DFT results

Formula  Case  Functional  Remark  Log10 of the uptake rate on Si3N4 over that on SiO2 (150 °C)  Log10 of the uptake rate on Si3N4 over that on SiO2 (250 °C)  Log10 of the uptake rate on Si3N4 over that on SiO2 (350 °C)
amorphous Si3N4 film surface (4.3 NH2/nm² and 4.3 NH/nm²) against amorphous SiO2 film surface (4.1 OH/nm²)  initial uptake of bis(cyclopentadienyl)dimethylhafnium with no inhibitor, gas-phase precursor at a pressure of 10 Pa  transition-state theory on rev-vdW-DF2//r2SCAN+rVV10 (no better than guessing on published processes)  this method missed its lab check on sticking probabilities; first steps on ideal surfaces, not a film's selectivity; one patch of a glass that a learned potential made; the slab has a lower form; this approach missed its lab check on selectivity  -9.5  -9.0  -8.3